1. gaseous Te(OH)(OtBu), name: (tert-butoxo)(hydroxo)tellurium: binary-encounter-Bethe (BEB) theory on G0W0 levels//ωB97X-D3(BJ) (remark: not checked against measurements) total electron-impact ionization cross section at 70 eV 20.5 Å², total electron-impact ionization cross section at 100 eV 19.9 Å², total electron-impact ionization cross section at 200 eV 15.8 Å², total electron-impact ionization cross section at 500 eV 9.24 Å², total electron-impact ionization cross section at 1000 eV 5.60 Å²
2. gaseous InH(NH2)2, name: diamidohydridoindium: binary-encounter-Bethe (BEB) theory on G0W0 levels//ωB97X-D3(BJ) (remark: not checked against measurements) total electron-impact ionization cross section at 70 eV 10.7 Å², total electron-impact ionization cross section at 100 eV 10.5 Å², total electron-impact ionization cross section at 200 eV 8.65 Å², total electron-impact ionization cross section at 500 eV 5.28 Å², total electron-impact ionization cross section at 1000 eV 3.26 Å²
3. gaseous Sn(OEt)4, name: tetraethoxotin: binary-encounter-Bethe (BEB) theory on Hartree-Fock orbitals with an ωB97M-V threshold (remark: not checked against measurements) total electron-impact ionization cross section at 70 eV 29.6 Å², total electron-impact ionization cross section at 100 eV 29.5 Å², total electron-impact ionization cross section at 200 eV 24.2 Å², total electron-impact ionization cross section at 500 eV 14.5 Å², total electron-impact ionization cross section at 1000 eV 8.85 Å²
4. gaseous HfF2Cl, name: chlorodifluorohafnium: binary-encounter-Bethe (BEB) theory on G0W0 levels//ωB97X-D3(BJ) (remark: not checked against measurements) total electron-impact ionization cross section at 70 eV 9.65 Å², total electron-impact ionization cross section at 100 eV 9.66 Å², total electron-impact ionization cross section at 200 eV 8.07 Å², total electron-impact ionization cross section at 500 eV 4.97 Å², total electron-impact ionization cross section at 1000 eV 3.08 Å²
5. gaseous GeMe2Br, name: bromodimethylgermanium: binary-encounter-Bethe (BEB) theory on G0W0 levels//ωB97X-D3(BJ) (remark: not checked against measurements) total electron-impact ionization cross section at 70 eV 14.7 Å², total electron-impact ionization cross section at 100 eV 13.8 Å², total electron-impact ionization cross section at 200 eV 10.3 Å², total electron-impact ionization cross section at 500 eV 5.81 Å², total electron-impact ionization cross section at 1000 eV 3.46 Å²
6. gaseous NiOI, name: iodooxonickel: binary-encounter-Bethe (BEB) theory on G0W0 levels//ωB97X-D3(BJ) (remark: not checked against measurements) total electron-impact ionization cross section at 70 eV 9.96 Å², total electron-impact ionization cross section at 100 eV 9.71 Å², total electron-impact ionization cross section at 200 eV 8.03 Å², total electron-impact ionization cross section at 500 eV 5.06 Å², total electron-impact ionization cross section at 1000 eV 3.20 Å²
7. gaseous Ti(OMe)4(OMe2), name: (dimethyl ether)tetramethoxotitanium: binary-encounter-Bethe (BEB) theory on Hartree-Fock orbitals with an ωB97M-V threshold (remark: not checked against measurements) total electron-impact ionization cross section at 70 eV 27.0 Å², total electron-impact ionization cross section at 100 eV 27.2 Å², total electron-impact ionization cross section at 200 eV 22.7 Å², total electron-impact ionization cross section at 500 eV 13.8 Å², total electron-impact ionization cross section at 1000 eV 8.49 Å²
8. gaseous VCl3(OSiMe3), name: trichloro(trimethylsiloxo)vanadium: binary-encounter-Bethe (BEB) theory on Hartree-Fock orbitals with an ωB97M-V threshold (remark: not checked against measurements; its ionization threshold is unsure) total electron-impact ionization cross section at 70 eV 23.9 Å², total electron-impact ionization cross section at 100 eV 23.4 Å², total electron-impact ionization cross section at 200 eV 18.8 Å², total electron-impact ionization cross section at 500 eV 11.1 Å², total electron-impact ionization cross section at 1000 eV 6.72 Å²
9. gaseous InMe2(hfac), name: (hexafluoroacetylacetonato)dimethylindium: binary-encounter-Bethe (BEB) theory on G0W0 levels//ωB97X-D3(BJ) (remark: not checked against measurements) total electron-impact ionization cross section at 70 eV 27.4 Å², total electron-impact ionization cross section at 100 eV 28.3 Å², total electron-impact ionization cross section at 200 eV 24.7 Å², total electron-impact ionization cross section at 500 eV 15.7 Å², total electron-impact ionization cross section at 1000 eV 9.87 Å²
10. gaseous Ti(NH2)2(NMe2)2, name: diamidobis(dimethylamido)titanium: binary-encounter-Bethe (BEB) theory on G0W0 levels//ωB97X-D3(BJ) (remark: not checked against measurements) total electron-impact ionization cross section at 70 eV 28.2 Å², total electron-impact ionization cross section at 100 eV 27.4 Å², total electron-impact ionization cross section at 200 eV 21.8 Å², total electron-impact ionization cross section at 500 eV 12.8 Å², total electron-impact ionization cross section at 1000 eV 7.78 Å²
11. gaseous BMe2(CH2Ph), name: (benzyl)dimethylborane: binary-encounter-Bethe (BEB) theory on G0W0 levels//ωB97X-D3(BJ) (remark: not checked against measurements) total electron-impact ionization cross section at 70 eV 25.7 Å², total electron-impact ionization cross section at 100 eV 24.8 Å², total electron-impact ionization cross section at 200 eV 19.3 Å², total electron-impact ionization cross section at 500 eV 11.2 Å², total electron-impact ionization cross section at 1000 eV 6.76 Å²
12. gaseous GeH3(SH), name: (sulfanyl)germane: binary-encounter-Bethe (BEB) theory on G0W0 levels//ωB97X-D3(BJ) (remark: not checked against measurements) total electron-impact ionization cross section at 70 eV 9.08 Å², total electron-impact ionization cross section at 100 eV 8.39 Å², total electron-impact ionization cross section at 200 eV 6.16 Å², total electron-impact ionization cross section at 500 eV 3.39 Å², total electron-impact ionization cross section at 1000 eV 2.00 Å²
13. gaseous SiF3(hmds), name: (bis(trimethylsilyl)amino)trifluorosilane: binary-encounter-Bethe (BEB) theory on Hartree-Fock orbitals with an ωB97M-V threshold (remark: not checked against measurements) total electron-impact ionization cross section at 70 eV 28.1 Å², total electron-impact ionization cross section at 100 eV 27.9 Å², total electron-impact ionization cross section at 200 eV 22.8 Å², total electron-impact ionization cross section at 500 eV 13.6 Å², total electron-impact ionization cross section at 1000 eV 8.34 Å²
14. gaseous Et2S2, name: diethyl disulfide: binary-encounter-Bethe (BEB) theory on G0W0 levels//ωB97X-D3(BJ) (remark: not checked against measurements) total electron-impact ionization cross section at 70 eV 20.2 Å², total electron-impact ionization cross section at 100 eV 19.2 Å², total electron-impact ionization cross section at 200 eV 14.7 Å², total electron-impact ionization cross section at 500 eV 8.37 Å², total electron-impact ionization cross section at 1000 eV 5.01 Å²
15. gaseous Pb(OH)3, name: trihydroxolead: binary-encounter-Bethe (BEB) theory on G0W0 levels//ωB97X-D3(BJ) (remark: not checked against measurements; too low, as an outer core shell is left out) total electron-impact ionization cross section at 70 eV 10.1 Å², total electron-impact ionization cross section at 100 eV 10.1 Å², total electron-impact ionization cross section at 200 eV 8.33 Å², total electron-impact ionization cross section at 500 eV 5.05 Å², total electron-impact ionization cross section at 1000 eV 3.10 Å²
16. gaseous BMeI2, name: diiodo(methyl)borane: binary-encounter-Bethe (BEB) theory on G0W0 levels//ωB97X-D3(BJ) (remark: not checked against measurements) total electron-impact ionization cross section at 70 eV 15.9 Å², total electron-impact ionization cross section at 100 eV 14.6 Å², total electron-impact ionization cross section at 200 eV 10.7 Å², total electron-impact ionization cross section at 500 eV 5.95 Å², total electron-impact ionization cross section at 1000 eV 3.52 Å²
17. gaseous SeEtCl, name: chloro(ethyl)selenium: binary-encounter-Bethe (BEB) theory on G0W0 levels//ωB97X-D3(BJ) (remark: not checked against measurements) total electron-impact ionization cross section at 70 eV 13.9 Å², total electron-impact ionization cross section at 100 eV 13.2 Å², total electron-impact ionization cross section at 200 eV 10.1 Å², total electron-impact ionization cross section at 500 eV 5.71 Å², total electron-impact ionization cross section at 1000 eV 3.41 Å²
18. gaseous In(acac)3, name: tris(acetylacetonato)indium: binary-encounter-Bethe (BEB) theory on G0W0 levels//ωB97X-D3(BJ) (remark: not checked against measurements) total electron-impact ionization cross section at 70 eV 52.5 Å², total electron-impact ionization cross section at 100 eV 52.0 Å², total electron-impact ionization cross section at 200 eV 42.5 Å², total electron-impact ionization cross section at 500 eV 25.6 Å², total electron-impact ionization cross section at 1000 eV 15.7 Å²
19. gaseous Ru(OH)4, name: tetrahydroxoruthenium: binary-encounter-Bethe (BEB) theory on G0W0 levels//ωB97X-D3(BJ) (remark: not checked against measurements) total electron-impact ionization cross section at 70 eV 13.8 Å², total electron-impact ionization cross section at 100 eV 14.0 Å², total electron-impact ionization cross section at 200 eV 11.9 Å², total electron-impact ionization cross section at 500 eV 7.43 Å², total electron-impact ionization cross section at 1000 eV 4.61 Å²
20. gaseous WSCl2, name: dichlorosulfidotungsten: binary-encounter-Bethe (BEB) theory on G0W0 levels//ωB97X-D3(BJ) (remark: not checked against measurements; a ground state's spin is unsure) total electron-impact ionization cross section at 70 eV 15.8 Å², total electron-impact ionization cross section at 100 eV 15.0 Å², total electron-impact ionization cross section at 200 eV 11.5 Å², total electron-impact ionization cross section at 500 eV 6.55 Å², total electron-impact ionization cross section at 1000 eV 3.92 Å²
21. gaseous Sn(O)H, name: hydridooxotin: binary-encounter-Bethe (BEB) theory on G0W0 levels//ωB97X-D3(BJ) (remark: not checked against measurements) total electron-impact ionization cross section at 70 eV 6.29 Å², total electron-impact ionization cross section at 100 eV 5.97 Å², total electron-impact ionization cross section at 200 eV 4.61 Å², total electron-impact ionization cross section at 500 eV 2.66 Å², total electron-impact ionization cross section at 1000 eV 1.60 Å²
22. gaseous SiClBr, name: bromochlorosilylene: binary-encounter-Bethe (BEB) theory on G0W0 levels//ωB97X-D3(BJ) (remark: not checked against measurements) total electron-impact ionization cross section at 70 eV 11.1 Å², total electron-impact ionization cross section at 100 eV 10.3 Å², total electron-impact ionization cross section at 200 eV 7.66 Å², total electron-impact ionization cross section at 500 eV 4.26 Å², total electron-impact ionization cross section at 1000 eV 2.52 Å²
23. gaseous HfCp(OMe)3, name: (cyclopentadienyl)trimethoxohafnium: binary-encounter-Bethe (BEB) theory on G0W0 levels//ωB97X-D3(BJ) (remark: not checked against measurements) total electron-impact ionization cross section at 70 eV 31.2 Å², total electron-impact ionization cross section at 100 eV 30.7 Å², total electron-impact ionization cross section at 200 eV 24.7 Å², total electron-impact ionization cross section at 500 eV 14.7 Å², total electron-impact ionization cross section at 1000 eV 8.96 Å²
24. gaseous Ru(allyl)Br(CO), name: (allyl)bromo(carbonyl)ruthenium: binary-encounter-Bethe (BEB) theory on G0W0 levels//ωB97X-D3(BJ) (remark: not checked against measurements) total electron-impact ionization cross section at 70 eV 21.3 Å², total electron-impact ionization cross section at 100 eV 20.7 Å², total electron-impact ionization cross section at 200 eV 16.5 Å², total electron-impact ionization cross section at 500 eV 9.72 Å², total electron-impact ionization cross section at 1000 eV 5.90 Å²
25. gaseous Ti(vinyl)4, name: tetravinyltitanium: binary-encounter-Bethe (BEB) theory on G0W0 levels//ωB97X-D3(BJ) (remark: not checked against measurements) total electron-impact ionization cross section at 70 eV 26.2 Å², total electron-impact ionization cross section at 100 eV 25.3 Å², total electron-impact ionization cross section at 200 eV 19.8 Å², total electron-impact ionization cross section at 500 eV 11.5 Å², total electron-impact ionization cross section at 1000 eV 6.95 Å²
26. gaseous TeH(NiPr2), name: (diisopropylamido)hydridotellurium: binary-encounter-Bethe (BEB) theory on G0W0 levels//ωB97X-D3(BJ) (remark: not checked against measurements) total electron-impact ionization cross section at 70 eV 26.3 Å², total electron-impact ionization cross section at 100 eV 25.1 Å², total electron-impact ionization cross section at 200 eV 19.3 Å², total electron-impact ionization cross section at 500 eV 11.1 Å², total electron-impact ionization cross section at 1000 eV 6.65 Å²
27. gaseous MoBr(CO)2, name: bromodicarbonylmolybdenum: binary-encounter-Bethe (BEB) theory on G0W0 levels//ωB97X-D3(BJ) (remark: not checked against measurements; a ground state's spin is unsure) total electron-impact ionization cross section at 70 eV 15.9 Å², total electron-impact ionization cross section at 100 eV 15.5 Å², total electron-impact ionization cross section at 200 eV 12.4 Å², total electron-impact ionization cross section at 500 eV 7.36 Å², total electron-impact ionization cross section at 1000 eV 4.49 Å²
28. gaseous InCl2(OH2), name: aquadichloroindium: binary-encounter-Bethe (BEB) theory on G0W0 levels//ωB97X-D3(BJ) (remark: not checked against measurements) total electron-impact ionization cross section at 70 eV 13.7 Å², total electron-impact ionization cross section at 100 eV 13.4 Å², total electron-impact ionization cross section at 200 eV 10.8 Å², total electron-impact ionization cross section at 500 eV 6.45 Å², total electron-impact ionization cross section at 1000 eV 3.96 Å²
29. gaseous PH(SiH3), name: hydrido(silyl)phosphorus: binary-encounter-Bethe (BEB) theory on G0W0 levels//ωB97X-D3(BJ) (remark: not checked against measurements) total electron-impact ionization cross section at 70 eV 8.99 Å², total electron-impact ionization cross section at 100 eV 8.24 Å², total electron-impact ionization cross section at 200 eV 5.99 Å², total electron-impact ionization cross section at 500 eV 3.28 Å², total electron-impact ionization cross section at 1000 eV 1.93 Å²
30. gaseous BClBr, name: bromochloroboron: binary-encounter-Bethe (BEB) theory on G0W0 levels//ωB97X-D3(BJ) (remark: not checked against measurements) total electron-impact ionization cross section at 70 eV 9.35 Å², total electron-impact ionization cross section at 100 eV 8.82 Å², total electron-impact ionization cross section at 200 eV 6.66 Å², total electron-impact ionization cross section at 500 eV 3.76 Å², total electron-impact ionization cross section at 1000 eV 2.24 Å²
31. gaseous Ge(OH)(dmamp), name: (1-dimethylamino-2-methyl-2-propoxo)(hydroxo)germanium: binary-encounter-Bethe (BEB) theory on G0W0 levels//ωB97X-D3(BJ) (remark: not checked against measurements) total electron-impact ionization cross section at 70 eV 27.1 Å², total electron-impact ionization cross section at 100 eV 26.5 Å², total electron-impact ionization cross section at 200 eV 21.1 Å², total electron-impact ionization cross section at 500 eV 12.4 Å², total electron-impact ionization cross section at 1000 eV 7.55 Å²
32. gaseous Sb(SH), name: (sulfanyl)antimony: binary-encounter-Bethe (BEB) theory on G0W0 levels//ωB97X-D3(BJ) (remark: not checked against measurements) total electron-impact ionization cross section at 70 eV 9.49 Å², total electron-impact ionization cross section at 100 eV 8.58 Å², total electron-impact ionization cross section at 200 eV 6.13 Å², total electron-impact ionization cross section at 500 eV 3.32 Å², total electron-impact ionization cross section at 1000 eV 1.94 Å²